{"compound": "wurtzite-type Al0.83Sc0.17N with lutetium substituted on 8.33% of the cation sites", "system": "stress-free, one quasi-random Al36Sc8Lu4N48 cell, single domain", "method": "LDA", "remark": "not checked against measurements", "stress-form piezoelectric constant (e33) [C m⁻²]": 2.39, "stress-form piezoelectric constant (e31) [C m⁻²]": -0.78, "stress-form piezoelectric constant (e15) [C m⁻²]": -0.30, "e31,f [C m⁻²]": -2.16}